| compound | case | functional | remark | log10 of the uptake-rate selectivity for bare Ge over SiO2 at 400 °C |
|---|---|---|---|---|
| clean p(2×2)-reconstructed Ge(100) surface with asymmetric dimers compared with amorphous SiO2 bearing 4.1 OH groups per nm² | initial uptake of methylsilane with no inhibitor, gas-phase precursor at a pressure of 10 Pa | transition-state theory on r2SCAN+rVV10 (no better than guessing on published processes) | this method missed its lab check on sticking probabilities; first steps on ideal surfaces, not a film's selectivity; one patch of a glass that a learned potential made; the slab has a lower form; this approach missed its lab check on selectivity | 6.9 |